Calculated properties

| crystal | space group | system | functional | remark | result |
|---|---|---|---|---|---|
| GaAlPBi | P-4m2 | - | GGA-PBEsol | without LO-TO splitting | top optical phonon 373 cm-1 |
| Hf2TiAl | Fm-3m | - | HSE | - | net moment 0.66 μB/atom |
| Ta$_{3}$Hf$_{2}$N$_{4}$ | P$\bar{3}$m1 | - | r²SCAN | - | density of states within about 0.2 eV of the Fermi level 0.327 states/eV per atom |
| MoCo2 | Immm | +3% biaxial strain in the (001) plane | BLYP | - | density of states within about 0.2 eV of the Fermi level 1.421 states/eV per atom; mean Fermi velocity 2.637 10⁵ m/s; spin polarisation near the Fermi level -44.41 %; largest spin moment on one atom 0.750 μB |
| Ag4OBrI | #107 | - | TASK | - | theoretical band gap 0.76 eV |
| Zn2SnGeN4 | I-4 | - | HSE | - | lowest optical phonon at the zone centre (negative if imaginary) 160.4 cm⁻¹ |
| MgHg4S3Te2 | I-4m2 | - | r²SCAN | - | theoretical smallest direct gap 0.220 eV |
| BiCu$_{3}$Mg$_{2}$ | R$\bar{3}$m | - | HISS | - | theoretical band gap 0.00 eV |
| B2 PdMn | Pm$\bar{3}$m | biaxially strained by +2% in the (110) plane, cell otherwise fixed | PET-OMat-S (machine-learned potential) | not the ground state | energy relative to the unstrained cell 10.26 meV/atom; mean in-plane stress, positive in tension 5.218 GPa |
| GaMnSi | I4/mmm | (001) biaxial strain, ε = -2% | WC | - | density of states within about 0.2 eV of the Fermi level 0.666 states/eV per atom |
| ordered Sr$_{2}$Sb$_{0.25}$As$_{0.75}$ | Amm2 | - | MACE-MPA-0 (machine-learned potential) | - | energy of formation -0.83 eV/atom |
| HfPdAuGa | F-43m | - | r²SCAN | - | density of states within about 0.2 eV of the Fermi level 0.381 states/eV per atom; mean Fermi velocity 6.810 10⁵ m/s; Drude plasma energy (mean over directions) 5.413 eV; resistivity times mean free path, ρλ (mean over directions) 12.42 10⁻¹⁶ Ω m² |
| ordered MgS$_{0.5}$Te$_{0.5}$ | P3m1 | (0001) biaxial strain, ε = +1.5% | HSE | - | theoretical band gap 2.44 eV |
| SrCu2O2 | I41/amd | - | DFT-LDA | - | energy of formation -1.58 eV/atom |
| AgPdZr | P4/nmm | - | SCAN+rVV10 | - | volume 17.9 Å³/atom |
| Zn$_{3}$Hg$_{2}$Se$_{4}$Te | R3m | - | GGA-PBEsol | - | elastic constant C44 17.60 GPa; Poisson's ratio (Hill average) 0.339; longitudinal speed of sound in a polycrystal 3.498 km/s; transverse speed of sound in a polycrystal 1.725 km/s; elastic Debye temperature 194.6 K |
| Al$_{4}$NbTi$_{3}$ | Pm | - | r²SCAN | - | volume 16.2 Å³/atom |
| HgSnCs$_{2}$Br$_{6}$ | R$\bar{3}$ | (0001) biaxial strain, ε = +2.4% | HSE | - | lattice constant a 8.310 Å; lattice constant c 19.16 Å; density 4.627 g/cm³; mean distance to the nearest neighbour 3.060 Å; shortest distance from Cs to its first shell of neighbours 3.864 Å; longest distance from Cs to its first shell of neighbours 4.448 Å |
| Zn2P2O7 | C2/c | - | r²SCAN+D3(BJ) | - | mean electronic relative permittivity 2.950; long-wavelength refractive index (mean over directions) 1.718 |
| Cu$_{2}$ScMg | P6$_{3}$/mmc | - | GGA-PBEsol | - | energy of formation -0.18 eV/atom |
| RbAuC2 | P42/mmc | - | MS1 | - | energy of formation 0.15 eV/atom |
| CuRhHf$_{4}$ | P4/mmm | fixed Hf$_{4}$RhAu cell | LDA+SOC | - | theoretical band gap 0.00 eV |
| InMnAg$_{2}$O$_{4}$ | C2/m | - | DFT-LDA | - | net moment 0.00 μB/atom |
| Pt3Al | Pm-3m | -1.6% biaxial strain in the (110) plane | r²SCAN+SOC | - | volume 14.4 Å³/atom |